Computed values

## HfFeGa (No. 38)
r²SCAN results
elastic stiffness constant C$_{44}$: 98.4 GPa
elastic stiffness constant C$_{55}$: 71.0 GPa
elastic stiffness constant C$_{66}$: 68.8 GPa

## Sr7CaMnFe7O24 (R3m)
r²SCAN+U results
density of states at the Fermi level: 0.12 per eV per atom

## Ta$_{4}$MoS$_{10}$ (No. 8)
r²SCAN+rVV10 results
principal component of the electric field gradient at the molybdenum site: -6.43 ×10²¹ V/m²
EFG asymmetry parameter η at the Mo site: 0.92
magnitude of the Mo quadrupole coupling constant: 3.42 MHz
highest nuclear quadrupole resonance frequency of molybdenum: 0.916 MHz

## pašavaite (Pd$_{3}$Pb$_{2}$Te$_{2}$)
r²SCAN results
N_4d(E$_{F}$) of Pd in states/(eV·Pd atom): 0.16
N_6s(E$_{F}$) of Pb in states/(eV·Pb atom): 0.019
N_6p(E$_{F}$) of Pb in states/(eV·Pb atom): 0.21
N_5s(E$_{F}$) of Te in states/(eV·Te atom): 0.006
N_5p(E$_{F}$) of Te in states/(eV·Te atom): 0.26

## Y$_{8}$PtP$_{3}$Se$_{4}$ (No. 166)
r²SCAN results
density of states at the Fermi level: 0.58 per eV per atom

## Ac$_{2}$O(CN$_{2}$)$_{2}$ (No. 15)
r²SCAN shifted to the HSE06 gap results
absorption threshold for vertical transitions at α = 1 μm⁻¹: 5.13 eV
calculated onset energy in excess of the band gap E$_{g}$: 0.29 eV
absorption threshold for vertical transitions at α = 10 μm⁻¹: 5.42 eV
direct absorption coefficient at 589 nm: 0.00 per μm
ideal solar cell efficiency for a 0.5 μm thick absorber with direct absorption only: 0.0 %

## Sr2Ca3As4 (P21/c)
r²SCAN+rVV10 results
calculated minimum direct energy gap: 0.80 eV

## TiRhZn$_{6}$ (No. 187)
r²SCAN results
mean interband ε″ (800–2500 nm): 33

## Ca$_{8}$Ir$_{2}$In (No. 5)
r²SCAN results
principal component of the electric field gradient at the indium site: 5.57 ×10²¹ V/m²
EFG asymmetry parameter η at the In site: 0.15
magnitude of the In quadrupole coupling constant: 104 MHz
highest nuclear quadrupole resonance frequency of indium: 17.3 MHz

## AgVOF$_{4}$ (No. 14)
r²SCAN shifted to the HSE06 gap results
absorption threshold for vertical transitions at α = 1 μm⁻¹: 3.32 eV
calculated onset energy in excess of the band gap E$_{g}$: 0.02 eV
absorption threshold for vertical transitions at α = 10 μm⁻¹: 3.48 eV
direct absorption coefficient at 589 nm: 0.00 per μm
ideal solar cell efficiency for a 0.5 μm thick absorber with direct absorption only: 2.2 %

## Ba$_{14}$Sn$_{3}$As$_{12}$ (No. 146)
r²SCAN+rVV10 results
K$_{0}$: 36 GPa

## WPt$_{8}$Zn$_{2}$ (No. 12)
r²SCAN results
colour parameter L*: 84
redness (a*): -1
CIELAB yellow-blue coordinate b*: 1
C* value in CIELAB color space: 1

## La$_{4}$As$_{3}$Te (No. 47)
r²SCAN+rVV10 results
volume: 30.4 Å³ per atom

## TaRhIr$_{2}$ (No. 123)
r²SCAN results
principal component of the electric field gradient at the tantalum site: -3.13 ×10²¹ V/m²
EFG asymmetry parameter η at the Ta site: 0.00
magnitude of the Ta quadrupole coupling constant: 240 MHz
highest nuclear quadrupole resonance frequency of tantalum: 51.5 MHz
principal component of the electric field gradient at the rhodium site: -1.30 ×10²¹ V/m²
EFG asymmetry parameter η at the Rh site: 0.00

## Li3Y3VS8 (R-3m)
r²SCAN shifted to the HSE06 gap results
RI (long-wavelength limit): 2.49
optical permittivity ε$_{opt}$: 6.21
refractive index at 589 nm: 2.71
long-wavelength refractive-index anisotropy: 0.225
birefringence at 589 nm: 0.253
absorption threshold for vertical transitions at α = 1 μm⁻¹: 1.69 eV

## Hf8Pd3In (P4/mmm)
r²SCAN results
mean Hf Bader volume: 18.0 Å3
mean Pd Bader volume: 22.4 Å3
mean In Bader volume: 25.8 Å3

## HfAgGa$_{2}$ (No. 123)
r²SCAN results
shear elastic modulus: 56.4 GPa
elastic modulus: 146 GPa
Poisson's ratio: 0.29
mass per unit volume: 10.3 g/cm^3
hydrostatic bulk modulus: 119 GPa
elastic anisotropy index Aᵁ: 0.25

## ZrNi$_{4}$Ge$_{2}$ (No. 136)
r²SCAN results
interband contribution to ε$_{2}$ at 0.5 eV: 112
interband contribution to ε$_{2}$ at 0.75 eV: 60
interband contribution to ε$_{2}$ at 1 eV: 33
interband contribution to ε$_{2}$ at 1.25 eV: 37
interband contribution to ε$_{2}$ at 1.5 eV: 27
interband contribution to ε$_{2}$ at 2 eV: 15

## AgPt2S4 (P2/m)
r²SCAN shifted to the HSE06 gap results
RI (long-wavelength limit): 3.48
optical permittivity ε$_{opt}$: 12.1
refractive index at 589 nm: 4.65
long-wavelength refractive-index anisotropy: 0.227
birefringence at 589 nm: 0.762
absorption threshold for vertical transitions at α = 1 μm⁻¹: 1.65 eV

## CsUVCl$_{6}$ (No. 149)
HSE results
calculated band gap: 3.12 eV

## RhAuSb$_{4}$ (No. 14)
r²SCAN results
principal component of the electric field gradient at the rhodium site: -3.89 ×10²¹ V/m²
EFG asymmetry parameter η at the Rh site: 0.69

## NaLa2PaS6 (R3)
r²SCAN+rVV10 results
volume: 27.1 Å³ per atom

## C$_{18}$H$_{14}$O (No. 2)
r²SCAN+rVV10 shifted to the HSE06 gap results
589 nm refractive index along an indicatrix axis inclined at 45° to b: 1.73
index of refraction at 589 nm along a principal axis tilted 49° from a: 2.12
principal refractive index at 589 nm (axis inclined 38° to c): 2.39

## Hf$_{4}$AuPN$_{2}$ (No. 187)
r²SCAN results
colour parameter L*: 80
redness (a*): -2
CIELAB yellow-blue coordinate b*: 13
C* value in CIELAB color space: 13